Calculated properties

r2SCAN gives tetragonal Ba4Zn6TlGaSn8 [I-42m, no. 121] a formation energy from the elements of -0.4 eV/atom.

HSEsol gives the (100) surface of FeRhCu2 [I-4m2] (3.7 Å film) (remark: doubtful: it includes the strain energy of another functional's geometry) a surface energy of 2.0 J/m².

r2SCAN gives Zn substituting for Ga (site 2 of 2) in In3Ga2As4Sb [R3m] (1 in 8) a unit-cell edge length a of 4.238 Å, a length of lattice vector c of 52.71 Å, an avg. dopant–NN distance (4 neighbors) of 2.509 Å and a volumetric strain based on volume per atom of -0.579 %.

r2SCAN predicts that Sc substituting for Cd (Sc_Cd) in rhombohedral cadmium carbodiimide [R-3m, no. 166] (1 in 13) has a unit-cell edge length a of 3.538 Å, a length of lattice vector c of 14.59 Å, an avg. dopant–NN distance (6 neighbors) of 2.220 Å and a volumetric strain based on volume per atom of -0.294 %.

HSE06 predicts that the tetragonal Ge3Si2C(100) surface [I-4m2, no. 119] (3.7 Å film, hydrogen-capped) (remark: doubtful: it includes the strain energy of another functional's geometry) has a surface energy γ relative to the bulk crystal and gas-phase H2 of -0.181 J/m².

PBEsol predicts that the tetragonal FrInO2(110) surface [I-42d, no. 122] (11.2 Å film) has a calculated band gap of 1.3 eV.

EAM (force field) predicts that the cubic MgTiAuAg(110) surface [F-43m, no. 216] (9.1 Å film) has a surface energy of 0.9 J/m².

r2SCAN+rVV10 predicts that the hexagonal Ni3In2(10-10) surface [P63/mmc, no. 194] (9.0 Å film) (remark: doubtful: it includes the strain energy of another functional's geometry) has a surface energy of 1.6 J/m².

vdW-DF-cx gives neutral Cu on the W site (Cu_W) (14-fold site) in monoclinic WCu4 [Pm, no. 6] (30-atom cell, Cu-rich) (remark: doubtful: it includes the strain energy of another functional's geometry) an E_form of 0.9 eV.

r2SCAN gives a sheet of MnTe2S6 [C2/m] (2 layers) an ionization potential of 5.7 eV.

r2SCAN predicts that the (100) surface of AgSn [I4/m] (15.9 Å film) has an average nearest-neighbor distance ⟨dNN⟩ of 2.876 Å, a z_max − z_min of the slab's atomic positions of 14.27 Å and a shortest interatomic distance d_min of 2.810 Å.

r2SCAN gives K substituting for Ra (K_Ra) in monoclinic RaAs3 [C2/m, no. 12] (1 in 8) a unit-cell edge length a of 10.45 Å, a unit cell dimension b of 7.841 Å, a length of lattice vector c of 6.281 Å, an avg. dopant–NN distance (10 neighbors) of 3.582 Å and a volumetric strain based on volume per atom of -0.696 %.

HSE03 predicts that Zn substituting for Si (Zn_Si) in B2 iron monosilicide (1 in 16) (remark: doubtful: the average over energy may be far from the value at the Fermi level itself, and can even change the other way) has a DOS within ~0.4 eV of EF of 0.107 states/eV per atom.

PBEsol gives the monoclinic Zr2N2O(010) surface [C2/m, no. 12] (8.5 Å film) a CBM depth below vacuum of 3.3 eV.

HSE06 predicts that triclinic MgZn5Ge3O12 [P1, no. 1] (remark: doubtful: it includes the strain energy of another functional's geometry) has a formation energy referenced to the R-3 phases of Zn2GeO4 and Mg2GeO4 of -1.131 meV/atom.

HSE06 gives the rhombohedral TaCo2Ni(0001) surface [R-3m, no. 166] (18.5 Å film) a DOS within ~0.2 eV of EF of 0.214 states/eV per atom, a spin polarization near EF of 5.09 % and a max. atomic spin moment ms of 1.486 μ_B.

r2SCAN predicts that the orthorhombic Fr2Se3(110) surface [Cmc21, no. 36] (13.0 Å film) has a surface energy of 0.1 J/m².

r2SCAN gives the (001) surface of Ir5Al6 [Immm] (6.3 Å film) a surface energy of 1.9 J/m².

r2SCAN predicts that the (110) surface of Ra2CaSeO6 [Fm-3m] (11.7 Å film) has an ionization potential of 5.0 eV.

rev-vdW-DF2 predicts that Ga substituting for Mg (Ga_Mg) in rocksaline MgMoN2 (1 in 8) (remark: doubtful: it includes the strain energy of another functional's geometry) has a ΔE_sub of 3.0 eV.

rMS-RPBEl gives Ti10B3C3Si4 [P2/m] a DOS within ~0.4 eV of EF of 0.317 states/eV per atom.

rVV10 predicts that a 2D sheet of tetragonal ThNAt [P4/nmm, no. 129] (3 layers) has an ionization potential of 5.7 eV.

OFR2 predicts that a neutral Mo vacancy defect (Vac_Mo) in cubic ordered Ta0.5Nb0.5W0.5Mo0.5 [F-43m, no. 216] (32-atom cell) has a DOS within ~0.4 eV of EF of 0.789 states/eV per atom.

r2SCAN predicts that Pt substituting for Mg (Pt_Mg) in magnesium metasilicate perovskite (1 in 8) has a ΔE_sub of 9.3 eV.

LDA gives the orthorhombic SrLaAuSTe2(010) surface [Cmcm, no. 63] (21.6 Å film) (remark: doubtful: it includes the strain energy of another functional's geometry) a surface energy of 0.6 J/m².

r2SCAN predicts that TaNb2Mo7W [Cm] has a formation energy from the elements of -0.1 eV/atom.

r2SCAN predicts that Al substituting for Si in TiPdSi [Pnma] (1 in 8) has a unit-cell edge length a of 6.345 Å, a unit cell dimension b of 3.779 Å, a length of lattice vector c of 7.419 Å, an avg. dopant–NN distance (9 neighbors) of 2.623 Å and a volumetric strain based on volume per atom of 0.839 %.

HSE06 predicts that monoclinic Ag7Au2Cu [Pm, no. 6] has a formation energy from the elements of 0.0 eV/atom.

r2SCAN gives orthorhombic Y4CBiSb [Cmcm, no. 63] a volume per atom of 26 A^3/atom.

HSE06 gives Rh3Al [I4/mmm] a DOS within ~0.4 eV of EF of 0.455 states/eV per atom.

HSE06 predicts that V2CdCl6 [C2/m] (remark: not the ground state; doubtful) has a hole effective mass (harmonic mean over directions) of 6.060 m0.

WC gives the cubic ScZrRu2(110) surface [Fm-3m, no. 225] (6.8 Å film) a DOS within ~0.2 eV of EF of 1.101 states/eV per atom.